DFT results

Cs3RbLi2P2 (space group Pm) was studied in r2SCAN, where its E_form equals -0.48 eV per atom.

CaIn3 (space group No. 221) was studied in HSE06, where its E_form equals -0.34 eV per atom.

GaAl3AsSb3 (space group Amm2) was studied in rev-vdW-DF2, where its E_form equals -0.23 eV per atom.

Within rSCAN, GeC (space group No. 40) (remark: doubtful: it includes the strain energy of another functional's geometry) is found to have an E_form of 0.87 eV per atom.

Within r2SCAN, TiRhAg2Al8 (space group No. 89) is found to have an E_form of -0.12 eV per atom.

Within r²SCAN+rVV10, ZrRu6Si4 (space group No. 187) is found to have an E_form of -0.60 eV per atom.

Within AM05, K2Ag2SeTe (space group No. 187) is found to have an E_form of -0.62 eV per atom.

Within r²SCAN+SOC, Rh2PtCuAl4 (space group C222) is found to have an E_form of -0.89 eV per atom.

Within r2SCAN, FeTaTeSe2 (space group No. 6) (remark: not the ground state; doubtful: it includes the strain energy of another functional's geometry) is found to have an E_form of -0.55 eV per atom.

Pb4CdSTe4 (space group R3m) was studied in PBEsol, where its E_form equals -0.38 eV per atom.

Within PBEsol, Li4IrO4 (space group No. 12) (remark: not the ground state) is found to have an E_form of -1.42 eV per atom.

Al2Ga2GeO8 (space group No. 12) was studied in LDA (remark: doubtful: it includes the strain energy of another functional's geometry), where its E_form equals -2.58 eV per atom.

Within SevenNet-0 (machine-learned potential), Sr4Cd3AgIn4 (space group No. 6) is found to have an E_form of -0.44 eV per atom.

WPt2Al (space group No. 123) was studied in LDA, where its E_form equals -0.56 eV per atom.

MnPt5 (space group No. 65) was studied in AM05 (remark: doubtful: it includes the strain energy of another functional's geometry), where its E_form equals -0.19 eV per atom.

Within r2SCAN, RbCsMgCl4 (space group No. 107) is found to have an E_form of -2.26 eV per atom.